Calculations on an extra S atom in amorphous TiSi (in one cell, at the highest saddle of the easiest endless path, with nearby atoms Ti 2.26, Si 2.29, Ti 2.33, Ti 2.39, Ti 2.51, Ti 2.83 Å away) with DFT (r2SCAN) (remark: a learned potential made the glass) yield a QTAIM charge on S of -1.52 e, a S partial volume (approx.) of 24.4 Å^3 and a displacement of the most displaced host atom (Si) of 1.41 angstrom.
With r²SCAN on r²SCAN+rVV10 geometries, we obtain for a surface S atom (bonded to Zn, and to W of the adsorbate; accepting 2 H bonds from S; 0.2 Å below the adsorbate-free surface's top heavy atom) beside the adsorbed product of the step S-H* + WF6 → S-WF5* + HF on zinc-blende ZnS(110), with one H2S for each top Zn, a third of them split into SH and H (coverage 0.82 per nm²) (remark: the surface is metastable, as it has a lower form; the product may have lower forms) a net Bader charge of the sulfur atom in the ground state of -0.79 e.
Calculations on S in an interstitial position in cubic ScAl (Pm-3m) (most stable site, S next to 2 Al and 4 Sc) with DFT (r2SCAN) yield a net Bader charge of sulfur of -2.03 e and a V_Bader(S) of 21.7 Å^3.
Calculations on an S atom (in F3S; bonded to 3 F, and to O of the surface) of reacted SF4 (split into F3S (on Hf and O) and F (on Hf)) on bare monoclinic HfO2(-111) (coverage 0.76 per nm²) with r²SCAN on r²SCAN+rVV10 geometries (remark: other products may be lower; less sure, as electrons probably drifted into a level that the hole pulls down) yield a Bader charge on core-ionised S, counting the hole's positive charge of 2.00 e and a number of electrons gained by the adsorbate on core-hole formation from Bader analysis, which overestimates the charge transfer of 0.83.
Calculations on S bound to the Ti vacancy in tetragonal TiAlN2 (I41/amd) (S next to 2 N, one Al atom moved from its own site to a site of Ti) with DFT (r2SCAN) yield a net Bader charge of sulfur of -0.17 e and a V_Bader(S) of 13.5 Å^3.
With DFT (r2SCAN), we obtain for a S–F defect pair (S_C–F_i) in 4H-SiC (P63mc) (4H polytype, charge +1, on the C site with 4 Si at 1.88 to 1.90 Å, atom: S with 4 Si at 2.10 to 2.25 Å and 1 F at 2.23 Å, part of the defect) a net Bader charge on S in the ground state of -1.54 e.
With DFT (r2SCAN), we obtain for a C–Ti defect pair (C_S–Ti_Mo) in molybdenite (MoS2) (P63/mmc) (2H polytype, at the measured lattice, charge 0) an avg. Bader charge (2 S sites, 3.8 Å from defect center) of -0.64 e and an avg. Bader charge (2 Mo sites, 4.3 Å from defect center) of 1.26 e.
Calculations on S bound to the Zr vacancy in orthorhombic ZrSi2 (Cmcm) (S next to 2 Si and 5 Zr, host Si displaced off the lattice sites) with DFT (r2SCAN) yield a net Bader charge of sulfur of -1.27 e and a V_Bader(S) of 20.5 Å^3.